{"formula": "MgNb2O6", "sg": "Pbcn", "case": "(311) surface", "xc": "r²SCAN", "γ_surf [J/m²]": 1.09}
{"formula": "ZnMnSn2O6", "sg": "R3", "xc": "r2SCAN+U", "E_form [eV/atom]": -1.89}
{"formula": "HoCrO4Br", "sg": "P-1", "xc": "r2SCAN+U", "cell volume per atom [A^3/atom]": 16.1}
{"formula": "CrB-type NbB", "xc": "GGA-PBEsol", "net magnetic moment μ [μ_B/atom]": 0.00}
{"formula": "Li2BaSi", "sg": "Pmmn", "xc": "r²SCAN", "compression modulus [GPa]": 28}
{"formula": "ZrAsTe", "sg": "Immm", "xc": "HSE06", "calculated bandgap energy [eV]": 0.00}
{"formula": "defect chalcopyrite CdIn2Se4", "sg": "I-4", "xc": "r2SCAN+rVV10", "largest eigenvalue of κ_lat (r2SCAN, phonon BTE, T = 300 K) [W m⁻¹ K⁻¹]": 4.23}
{"formula": "Sc5MgIn3", "sg": "P63/mcm", "case": "(0001) face", "xc": "r²SCAN", "E_vac − EF [eV]": 3.15}
{"formula": "Sc5HfN5", "sg": "C2/m", "xc": "GGA-PBEsol", "square-wire resistivity ρ (w = 8 nm, T = 300 K) [micro-ohm cm]": 31.5}
{"formula": "MgCd4Te5", "sg": "I-4", "xc": "r2SCAN with independent particles and G0W0's gap, at 589 nm", "birefringence at 589 nm (if below the direct band gap)": 0.001, "real part of the refractive index at 589 nm (provided the direct gap exceeds the photon energy)": 2.78}
{"formula": "Hg3HfSe2Cl6", "sg": "P21/c", "xc": "r2SCAN+rVV10", "net magnetic moment μ [μ_B/atom]": 0.00}
{"formula": "wurtzite-derived Zn2PN3", "xc": "r²SCAN", "net magnetic moment μ [μ_B/atom]": 0.00}